Calculated properties

When rhombohedral InGa3BBi5 (R3m) is calculated with r2SCAN, the formation energy is 0.22 eV atom⁻¹.

We ran MS0 on monoclinic Y3Hg4Al2 intermetallic (C2/m) and found that its N(E) within ~0.2 eV of EF is 0.491 states/eV per atom.